Computed values

NiH⁻ + H dissociation channel of electron attachment to an isolated NiH2 molecule / B2GP-PLYP-D3(BJ)//ωB97X-D3(BJ) (remark: not checked against measurements; a ground state's spin is unsure) / thermochemical reaction threshold ΔE(0 K): 1.82 eV